Compound & Symmetry & Theory & Atomic volume [Å3/atom] \\
\hline
LaYSn$_{2}$Sb$_{2}$O$_{12}$ & P31m, #157 & DFT-PBEsol & 13.8 \\